Simulation summary

According to r²SCAN, Mg15Te4Se11 (P-3m1) has a mean atomic volume of 22.0 Å³ per atom. At the r²SCAN level, C6Cl6CsGe3Sc6Ta6 (P-62m) shows a mean atomic volume of 18.0 Å³ per atom. At the optB86b-vdW level, Mo2Te6W (Cmcm) shows a mean atomic volume of 25.4 Å³ per atom. At the r²SCAN level, EuO4Pd3 (Pm-3n) shows a mean atomic volume of 12.5 Å³ per atom. At the r²SCAN level, WMoO6 (Pc) shows a mean atomic volume of 13.4 Å³ per atom. At the r2SCAN+rVV10 level, Pt3Rh4Se13 (P1) shows a mean atomic volume of 20.1 Å³ per atom. At the PBEsol level, CrPPd (P-62m) shows a mean atomic volume of 13.6 Å³ per atom. According to r²SCAN, Tl2Si2O7 (C2/m) has a mean atomic volume of 12.8 Å³ per atom.